First-principles data

SCAN run on SiGe [P3m1], +0.75% axial strain in the [0001] direction finished: energy relative to the unstrained structure = 1.035 meV atom⁻¹, longitudinal stress in uniaxial tension (+) or compression (−) = 1.453 GPa
PBE run on K2BaSi4 [Ima2], +2.4% axial strain in the [010] direction finished: a = 9.928 angstrom, lattice constant b = 19.66 angstrom, c-axis lattice parameter = 8.923 angstrom, crystallographic density Dx = 2.501 g/cm³, average nearest-neighbor distance = 2.811 angstrom, shortest Si–neighbor distance in the first coordination shell = 2.405 angstrom